Computed values

r2SCAN+rVV10 run on vacancy-compensated La-doped Pca2₁ Hf0.5Zr0.5O2, La on 6.25% of cation sites and vacancies on 1.56% of O sites, epitaxially strained to the (111) plane of the polar phase at -1% biaxial strain, in its own lowest-energy orientation, single Hf15Zr15La2O63 SQS finished: mean net Bader charge of La = 2.14 e, mean net Bader charge of Hf = 2.72 e, mean net Bader charge of Zr = 2.68 e, mean net Bader charge of O = -1.35 e